DFT results

crystal, system, theory, remark, energetically favored charge state with the Fermi level at the top of the valence band of amorphous InGaZn4O7 [e], stable defect charge for the Fermi level at the bottom of the conduction band of amorphous InGaZn4O7 [e]
interstitial oxygen near the interface between amorphous HfO2 and the underlying amorphous InGaZn4O7, "2.8 Å into the amorphous InGaZn4O7 from interface 1, bonded to 1 In + 1 O + 1 Zn at charge +1, bonded to 1 Ga + 3 Zn at charge -2", HISS, one site in one model; shallow levels aren't counted; its depth differs with its charge, 1, -2
O-deficient site (V_O) with added N close to the a-Al2O3/a-InGaZn4O7 interface, "2.2 Å deep in a-InGaZn4O7, measured from interface 1", TASK, one site in one model; shallow levels aren't counted; includes a wider rearrangement of the stack, 3, -1